DFT results

- monoclinic SrIn₂I₄ [C2/m], (001) slab, 16.4 Å thick film: hybrid DFT (HSE06) mean nearest-neighbor separation 3.276 Å, z_max − z_min of the slab's atomic positions 14.42 Å, shortest interatomic distance d_min 3.248 Å
- tetragonal BeTl₂GeTe₄ [I4̄2m], (001) slab, 13.1 Å thick film: DFT-PBEsol electron affinity χ 4.6 eV